Computed values

formula; symmetry; case; theory; dopant acceptor level above the valence-band top [eV]; defect's deepest level, from the nearer band edge [eV]
LiAg2CuSi2S6; Pc, No. 7; P_S center; r2SCAN, against HSE06's band edges; 1.07; 1.07
BiMgO(PO4); P21/c, No. 14; Li_Mg center; r2SCAN, against HSE06's band edges; 1.20; 1.20
RbKLa2S4; Pnma; Ca on La's site; r2SCAN+rVV10, against HSE06's band edges; 0.80; 0.80
CsKNaBP2; P4/nmm; Be on B's site; r2SCAN, against HSE06's band edges; 0.94; 0.94
CaBiO(PO4); P21/c, No. 14; Si_P center; r2SCAN, against HSE06's band edges; 1.34; 1.34
ordered BeSe0.5S0.5; I-42d, No. 122; Li_Be center; r2SCAN, against HSE06's band edges; 0.67; 0.67
Li3MgCd2Te3Br3; Pmn21, No. 31; Se_Br center; r2SCAN, against HSE06's band edges; 0.53; 0.53
tetragonal zircon BiVO4; -; Si_V center; r2SCAN, against HSE06's band edges; 0.48; 0.48
NaLiZnTe2; P3m1, No. 156; Cu_Zn center; r2SCAN, against HSE06's band edges; 0.60; 0.60
Li4MgCd2ZnTe4Br4; Pmc21, No. 26; Se_Br center; r2SCAN, against HSE06's band edges; 0.16; 0.16
Sr3Sc4O9; R3, No. 146; Mg_Sc center; r2SCAN, against HSE06's band edges; 0.92; 0.92
Ca15GeSe6S10; Im-3m; P on S's site; r2SCAN+rVV10, against HSE06's band edges; 0.95; 0.95
La3YSe6; Ia-3, No. 206; Ca_La center; r2SCAN, against HSE06's band edges; 0.49; 0.49
MgCdSiS4; I-4, No. 82; Li_Mg center; r2SCAN+rVV10, against HSE06's band edges; 0.82; 0.82
ordered SiTe0.25Se1.75; P2, No. 3; Al_Si center; r2SCAN, against HSE06's band edges; 0.77; 0.77
Sr3GeS4; Pmn21, No. 31; P_S center; r2SCAN, against HSE06's band edges; 0.86; 0.86